| formula | symmetry | case | method | valence band maximum below the vacuum level [eV] |
|---|---|---|---|---|
| RbLiCd3O4 | Cm | (010) surface, 5.5 Å film | hybrid DFT (HSE06) | 5.26 |
| MgZn2N2 | P-3m1 | (11-20) surface, 8.3 Å film | WC | 4.49 |